Calculated properties

With rev-vdW-DF2 with HSE06 band edges, we obtain for Sb on Ta's site in Ta3N5 (Cmcm) (on the 8f site with 6 N neighbours at a mean 2.09 Å, with the pure elements as reservoirs) (remark: not checked against measurements) a formation energy with the Fermi level at midgap of 5.24 eV and an energetically most favorable charge state, Fermi level halfway between VBM and CBM of 0.00 e.
Calculations on erbium at the aluminum position in AlN (neutral) with r2SCAN + T-matrix (remark: not checked against measurements) yield a resonance frequency for phonon scattering of 3.0 THz.
Calculations on an In atom (bonded to 6 O at 2.14 to 2.40 Å) in amorphous In-Zn mixed oxide with a molar In-to-Zn ratio of 1:3 (defect-free, quenched sample 2) with r2SCAN with semicore states (remark: such values missed their lab check, which had only other elements; a learned potential made the glass) yield a ¹¹⁵In nuclear quadrupole coupling constant (C_Q) of 158 MHz.
With DFT (r2SCAN), we obtain for TiN (Fm-3m) (in biaxial tension in (100), equal strains in the plane, free along its normal) (remark: past the first instability in r2SCAN) an in-plane Cauchy stress (σ1 + σ2)/2 under 6% biaxial strain of 28.3 GPa, an in-plane Cauchy stress (σ1 + σ2)/2 under 8% biaxial strain of 33.1 GPa, an in-plane Cauchy stress (σ1 + σ2)/2 under 10% biaxial strain of 36.7 GPa, an in-plane Cauchy stress (σ1 + σ2)/2 under 12% biaxial strain of 39.0 GPa, an in-plane Cauchy stress (σ1 + σ2)/2 under 14% biaxial strain of 40.0 GPa and an in-plane Cauchy stress (σ1 + σ2)/2 under 16% biaxial strain of 40.4 GPa.
Calculations on an O atom (bonded to 3 In; 3.11 Å from the defect) (the higher in coupling of 2 such) at an O vacancy holding one H (charge -1; as H on metal; the missing O was bonded to 1 In, 1 Ga and 1 Zn; nearest metals In at 1.5 Å, Ga at 1.6 Å, Ga at 2.6 Å, Ga at 3.5 Å and Ga at 3.6 Å) in non-crystalline InGaZnO4 with HSE06 on r2SCAN geometries (remark: such values missed their lab check; a learned potential made the glass; the structure isn't a minimum in HSE06; metals trap two of the electrons, and in HSE06 such forms are almost never as stable as charge +1) yield an oxygen-17 quadrupolar coupling C_Q of 5.36 MHz.
Calculations on the reaction Si-N + H2O → Si-OH + H-N of one molecule with one Si-N bond in non-crystalline SiBCN with 8 atom % H (represented by Si28B24N54C8H10) (at one 1.71 Å bond picked as typical, with the attacked Si bonded to 3 N and 1 C, and the leaving N to 1 H and 2 Si at angles of 114° and 128° to the bond) with r2SCAN on r2SCAN+rVV10 geometries (remark: the same calculation in r2SCAN+rVV10 missed its lab check on reaction energies; the glass is a bond-switching model; this glass's gap and easiest reactions may be those of defects; the attacked bond doesn't fully break) yield a net reaction energy E_rxn (reference: molecule in vacuum and empty glass matrix, negative values favorable) of 1.33 eV.
Calculations on CF3C(O)2CHC(O)O(ads) → CF3C(O)2CHCO(ads) + O(ads) on the Cu(111) surface with RPBE//rev-vdW-DF2 (remark: not checked against measurements) yield a ΔE of reaction with adsorbates at infinite separation of 0.11 eV.
With DFT (r2SCAN), we obtain for N on Si's site next to interstitial C in diamond cubic Si (Fd-3m) (charge -1, C1 symmetry, local vibrational mode: the 5th highest of 5) a ¹²C→¹³C isotope shift of the harmonic frequency for the defect's C atom of -16.8 cm-1 and a change in harmonic wavenumber when one silicon-28 atom 2.00 Å from the defect's carbon is replaced by silicon-30 of -2.1 cm-1.
Calculations on the gas-phase reaction Ta(OtBu)5 → Ta(OH)(OtBu)4 + Me2C=CH2 with transition-state theory on ωB97M(2)//ωB97M-V (remark: not checked against measurements) yield a log10[k∞(200 °C)/s⁻¹] of -9.1, a log10[k∞(300 °C)/s⁻¹] of -5.2 and a log10[k∞(400 °C)/s⁻¹] of -2.4.
Calculations on a Pca2_1 ZrO2 (101) slab in vacuum (12 cation layers) (polar axis c, with 1 × (OH⁻ added on the positive face and H⁺ added on the negative face) per 37 Å² cell) with r2SCAN+rVV10 (remark: not checked against measurements) yield a cation Bader charge averaged over cation layer 1 (layer 1 at the positive polar face) of 2.62 e, a cation Bader charge averaged over cation layer 2 (layer 1 at the positive polar face) of 2.66 e, a cation Bader charge averaged over cation layer 3 (layer 1 at the positive polar face) of 2.68 e, a cation Bader charge averaged over cation layer 4 (layer 1 at the positive polar face) of 2.68 e, a cation Bader charge averaged over cation layer 5 (layer 1 at the positive polar face) of 2.68 e and a cation Bader charge averaged over cation layer 6 (layer 1 at the positive polar face) of 2.68 e.
Calculations on an S atom (in F3S; bonded to 3 F, and to O of the surface) of reacted SF6 (split into F3S (on O) and 3 × F (on Mo)) on Mo(110)-(2×1)-O (θ = 1/2, 3-fold hollow sites) (coverage 0.89 per nm²) with RPBE ΔSCF on r2SCAN+rVV10 geometries (remark: not checked against measurements; other products may be lower) yield a work-function-corrected S 2p3/2 binding energy shift vs. S with 6 bonded F neighbours in SF6 vapour (Φ of the adsorbate-free surface added) of -6.73 eV.
Calculations on boron at the antimony position in alpha-Sb2Te3 (in the growth that favours it most, with chemical potentials relative to the elements of 0 eV for B and -0.33 eV for Sb) with r2SCAN+rVV10 with HSE06 band edges (remark: an unsure finite-size correction; not checked against measurements) yield an E_form at the VBM (q = 0) of 1.55 eV and a formation energy with the Fermi level at midgap of 1.55 eV.
With PBEsol on r2SCAN+rVV10 geometries, we obtain for a freestanding HfO2 membrane with (100) faces and 6 cation layers, derived from the cubic Fm-3m polymorph (bare, held to its symmetry) (remark: not checked against measurements) an E(parent bulk) − E(monoclinic P21/c bulk) of 203.4 meV per cation.
Calculations on the reaction O-H* + Ru(tmm)(CO)3 → O-Ru(CO)3(tmm·H)* (Ru(tmm)(CO)3 = tricarbonyl(trimethylenemethane)ruthenium) at a full inhibitor layer of 3-hexyne (bound by hexyne + H* → C6H11*; 2.7 per nm²) on amorphous MoO3 with 4.1 OH per nm² (a model of molybdenum's native oxide) (1.46 nm² cell, gas at 10 Pa) with transition-state theory on HSE06-D3(BJ)//r2SCAN+rVV10 (remark: not checked against measurements; a structure isn't fully relaxed; from a constrained structure, not a true saddle; one patch of a glass that a learned potential made; with estimated vibrations) yield a log10 of the surface reaction rate constant relative to the adsorbed state, k in s⁻¹, T = 250 °C of -4.6.
With PBE0-D3(BJ)//ωB97X-D3(BJ), we obtain for gaseous Rh(OH)2 (name: dihydroxorhodium) (remark: not checked against measurements; a ground state's spin is unsure) an adiabatic ionisation energy of 9.16 eV.
With r2SCAN-D4//ωB97X-D3(BJ), we obtain for the gas-phase dissociative ionization e⁻ + AlMe2I → AlMe2 + I⁺ + 2 e⁻ (remark: not checked against measurements) a thermodynamic threshold (T = 0 K) of 14.08 eV.